Computed values

La$_{2}$ScRhO$_{6}$ (space group P2$_{1}$/c, #14) by DFT-r2SCAN -> n-type DOS effective mass 1.8 m_0, conduction band effective density of states N$_{c}$ at room temperature 6.2e+19 cm^-3, energy separation between the two lowest conduction bands 0.00 eV, hole mass 3.8 m_0, density-of-states mass m$_{d}$* for holes 8.1 m_0, valence-band effective DOS at room temperature 5.8e+20 cm^-3
molybdenum tetrafluoride oxide (space group P2$_{1}$/c, #14) by r2SCAN+rVV10 -> n-type DOS effective mass 27 m_0, conduction band effective density of states N$_{c}$ at room temperature 3.6e+21 cm^-3, energy separation between the two lowest conduction bands 0.00 eV, hole mass 30 m_0, density-of-states mass m$_{d}$* for holes 19 m_0, valence-band effective DOS at room temperature 2.1e+21 cm^-3
HgHfS$_{2}$ (space group R3m, #160) by r2SCAN+rVV10 -> n-type DOS effective mass 1.4 m_0, conduction band effective density of states N$_{c}$ at room temperature 4.1e+19 cm^-3, energy separation between the two lowest conduction bands 2.10 eV, hole mass 0.85 m_0, density-of-states mass m$_{d}$* for holes 3.3 m_0, valence-band effective DOS at room temperature 1.5e+20 cm^-3
K$_{3}$Ce$_{3}$HfS$_{8}$ (space group R$\bar{3}$m, #166) by r2SCAN+rVV10 -> n-type DOS effective mass 0.62 m_0, conduction band effective density of states N$_{c}$ at room temperature 1.2e+19 cm^-3, ΔE to next CB (same spin) 0.29 eV, E$_{CBM}$(opposite spin) − E$_{CBM}$ 0.04 eV, density-of-states mass m$_{d}$* for holes 17 m_0, valence-band effective DOS at room temperature 1.8e+21 cm^-3
Na$_{3}$ErSc$_{2}$Se$_{6}$ (space group C2/m, #12) by DFT-r2SCAN -> n-type DOS effective mass 1.6 m_0, conduction band effective density of states N$_{c}$ at room temperature 5.3e+19 cm^-3, energy separation between the two lowest conduction bands 0.19 eV, hole mass 0.65 m_0, density-of-states mass m$_{d}$* for holes 1.4 m_0, valence-band effective DOS at room temperature 4.1e+19 cm^-3
Ti$_{6}$CBr$_{12}$ (space group P$\bar{1}$, #2) by r2SCAN+U+rVV10 -> n-type DOS effective mass 17 m_0, conduction band effective density of states N$_{c}$ at room temperature 1.8e+21 cm^-3, ΔE to next CB (same spin) 0.05 eV, hole mass 29 m_0, density-of-states mass m$_{d}$* for holes 14 m_0, valence-band effective DOS at room temperature 1.3e+21 cm^-3
CsNdMgTe$_{3}$ (space group Cmcm, #63) by r2SCAN+rVV10 -> n-type DOS effective mass 0.78 m_0, conduction band effective density of states N$_{c}$ at room temperature 1.7e+19 cm^-3, energy separation between the two lowest conduction bands 0.18 eV, hole mass 0.60 m_0, density-of-states mass m$_{d}$* for holes 1.0 m_0, valence-band effective DOS at room temperature 2.6e+19 cm^-3
RbBiGeO$_{4}$ (space group P2$_{1}$/m, #11) by DFT-r2SCAN -> n-type DOS effective mass 4.0 m_0, conduction band effective density of states N$_{c}$ at room temperature 2e+20 cm^-3, energy separation between the two lowest conduction bands 0.00 eV, hole mass 3.6 m_0, density-of-states mass m$_{d}$* for holes 6.0 m_0, valence-band effective DOS at room temperature 3.7e+20 cm^-3
Cs$_{2}$KIrF$_{6}$ (space group Fm$\bar{3}$m, #225) by DFT-r2SCAN -> n-type DOS effective mass 5.2 m_0, conduction band effective density of states N$_{c}$ at room temperature 3e+20 cm^-3, energy separation between the two lowest conduction bands 0.11 eV, hole mass 24 m_0, density-of-states mass m$_{d}$* for holes 42 m_0, valence-band effective DOS at room temperature 6.9e+21 cm^-3
KGdSiSe$_{4}$ (space group P2$_{1}$, #4) by r2SCAN+rVV10 -> n-type DOS effective mass 41 m_0, conduction band effective density of states N$_{c}$ at room temperature 6.6e+21 cm^-3, ΔE to next CB (same spin) 0.00 eV, hole mass 0.90 m_0, density-of-states mass m$_{d}$* for holes 2.1 m_0, valence-band effective DOS at room temperature 7.9e+19 cm^-3
C$_{11}$H$_{10}$O$_{4}$ (space group P$\bar{1}$, #2) by r2SCAN+rVV10 -> n-type DOS effective mass 11 m_0, conduction band effective density of states N$_{c}$ at room temperature 9.3e+20 cm^-3, energy separation between the two lowest conduction bands 0.09 eV, hole mass 10 m_0, density-of-states mass m$_{d}$* for holes 7.8 m_0, valence-band effective DOS at room temperature 5.5e+20 cm^-3
La$_{3}$CuCo$_{2}$O$_{9}$ (space group P$\bar{3}$c1, #165) by r2SCAN+U -> n-type DOS effective mass 3.3 m_0, conduction band effective density of states N$_{c}$ at room temperature 1.5e+20 cm^-3, ΔE to next CB (same spin) 0.31 eV, hole mass 3.7 m_0, density-of-states mass m$_{d}$* for holes 7.9 m_0, valence-band effective DOS at room temperature 5.5e+20 cm^-3
K$_{2}$TlCrBr$_{6}$ (space group P2$_{1}$/c, #14) by r2SCAN+U+rVV10 -> n-type DOS effective mass 9.6 m_0, conduction band effective density of states N$_{c}$ at room temperature 7.5e+20 cm^-3, ΔE to next CB (same spin) 0.00 eV, hole mass 3.0 m_0, density-of-states mass m$_{d}$* for holes 6.0 m_0, valence-band effective DOS at room temperature 3.7e+20 cm^-3
Na3Ce2ZrSe6 (space group C2/m) by r2SCAN+rVV10 -> n-type DOS effective mass 1.3 m_0, conduction band effective density of states N$_{c}$ at room temperature 3.9e+19 cm^-3, ΔE to next CB (same spin) 0.17 eV, hole mass 4.5 m_0, density-of-states mass m$_{d}$* for holes 9.2 m_0, valence-band effective DOS at room temperature 7e+20 cm^-3
C10H12Ag2N2O6S8 (space group P21/c) by r2SCAN+rVV10 -> n-type DOS effective mass 6.6 m_0, conduction band effective density of states N$_{c}$ at room temperature 4.3e+20 cm^-3, energy separation between the two lowest conduction bands 0.00 eV, hole mass 4.3 m_0, density-of-states mass m$_{d}$* for holes 4.6 m_0, valence-band effective DOS at room temperature 2.5e+20 cm^-3
C$_{10}$H$_{6}$Br$_{4}$Cl$_{2}$HgN$_{2}$ (space group P$\bar{4}$b2, #117) by r2SCAN+rVV10 -> n-type DOS effective mass 2.1 m_0, conduction band effective density of states N$_{c}$ at room temperature 7.4e+19 cm^-3, energy separation between the two lowest conduction bands 0.04 eV, hole mass 7.1 m_0, density-of-states mass m$_{d}$* for holes 10 m_0, valence-band effective DOS at room temperature 8.3e+20 cm^-3
BaSrMo$_{2}$O$_{8}$ (space group I$\bar{4}$m2, #119) by DFT-r2SCAN -> n-type DOS effective mass 1.2 m_0, conduction band effective density of states N$_{c}$ at room temperature 3.3e+19 cm^-3, energy separation between the two lowest conduction bands 0.54 eV, hole mass 3.8 m_0, density-of-states mass m$_{d}$* for holes 14 m_0, valence-band effective DOS at room temperature 1.3e+21 cm^-3
RbCeSiS$_{4}$ (space group P2$_{1}$, #4) by r2SCAN+rVV10 -> n-type DOS effective mass 14 m_0, conduction band effective density of states N$_{c}$ at room temperature 1.4e+21 cm^-3, ΔE to next CB (same spin) 0.00 eV, E$_{CBM}$(opposite spin) − E$_{CBM}$ 0.75 eV, density-of-states mass m$_{d}$* for holes 16 m_0, valence-band effective DOS at room temperature 1.6e+21 cm^-3
Li3NpSb2Se6 (space group C2/m) by DFT-r2SCAN -> n-type DOS effective mass 1.4 m_0, conduction band effective density of states N$_{c}$ at room temperature 4.1e+19 cm^-3, ΔE to next CB (same spin) 0.08 eV, hole mass 14 m_0, density-of-states mass m$_{d}$* for holes 11 m_0, valence-band effective DOS at room temperature 8.8e+20 cm^-3
KBaVF$_{6}$ (space group P3m1, #156) by r2SCAN+U -> n-type DOS effective mass 15 m_0, conduction band effective density of states N$_{c}$ at room temperature 1.4e+21 cm^-3, ΔE to next CB (same spin) 2.17 eV, E$_{CBM}$(opposite spin) − E$_{CBM}$ 1.18 eV, hole mass 18 m_0, density-of-states mass m$_{d}$* for holes 15 m_0
Ac$_{2}$ZrN$_{2}$S$_{2}$ (space group I4/mmm, #139) by DFT-r2SCAN -> n-type DOS effective mass 0.95 m_0, conduction band effective density of states N$_{c}$ at room temperature 2.3e+19 cm^-3, energy separation between the two lowest conduction bands 0.04 eV, hole mass 0.48 m_0, density-of-states mass m$_{d}$* for holes 1.3 m_0, valence-band effective DOS at room temperature 3.8e+19 cm^-3
Ag$_{3}$CuSe$_{2}$ (space group Ibam, #72) by DFT-r2SCAN -> n-type DOS effective mass 0.28 m_0, conduction band effective density of states N$_{c}$ at room temperature 3.7e+18 cm^-3, energy separation between the two lowest conduction bands 0.82 eV, hole mass 1.0 m_0, density-of-states mass m$_{d}$* for holes 2.3 m_0, valence-band effective DOS at room temperature 8.5e+19 cm^-3
silicon(II) chloride (space group C2/c, #15) by r2SCAN+rVV10 -> n-type DOS effective mass 2.2 m_0, conduction band effective density of states N$_{c}$ at room temperature 8.3e+19 cm^-3, energy separation between the two lowest conduction bands 0.00 eV, hole mass 8.0 m_0, density-of-states mass m$_{d}$* for holes 11 m_0, valence-band effective DOS at room temperature 9.7e+20 cm^-3
K$_{4}$ZnSi$_{2}$O$_{7}$ (space group P$\bar{1}$, #2) by DFT-r2SCAN -> n-type DOS effective mass 0.55 m_0, conduction band effective density of states N$_{c}$ at room temperature 1e+19 cm^-3, energy separation between the two lowest conduction bands 2.03 eV, hole mass 8.4 m_0, density-of-states mass m$_{d}$* for holes 14 m_0, valence-band effective DOS at room temperature 1.3e+21 cm^-3